Calculated properties

When MnCo2Ga3 (space group P4/mmm) is calculated with GGA-PBEsol (remark: without LO-TO splitting), the highest Γ-point phonon frequency is 263 cm-1.
We ran GGA-PBEsol on Ag5BrI4 (space group I4/mmm) (+2% biaxial strain in the (110) plane) (remark: without LO-TO splitting) and found that its highest Γ-point phonon frequency is 111 cm-1.
When MoTiSSe3 (space group #156) ((0001) biaxial strain, ε = -0.8%) is calculated with r2SCAN+D3(BJ) (remark: without LO-TO splitting), the highest Γ-point phonon frequency is 398 cm-1.
When MoNi2Al (space group P63/mmc) is calculated with SevenNet-0 (machine-learned potential) (remark: without LO-TO splitting), the highest Γ-point phonon frequency is 365 cm-1.
We ran MACE-MPA-0 (machine-learned potential) on ZnHg3MgTe5 (space group #160) ([11-20] axis strained uniaxially by -1.2%) (remark: without LO-TO splitting) and found that its highest Γ-point phonon frequency is 246 cm-1.
We ran HSE06 on MoSe3 (space group Imma) (remark: without LO-TO splitting) and found that its highest Γ-point phonon frequency is 284 cm-1.
We ran r2SCAN+D3(BJ) on BiAsSe (space group #12) (at a pressure of 0.5 GPa) (remark: without LO-TO splitting) and found that its highest Γ-point phonon frequency is 223 cm-1.
We ran GGA-PBEsol on IrAu3 (space group I4/mmm) (remark: without LO-TO splitting) and found that its highest Γ-point phonon frequency is 172 cm-1.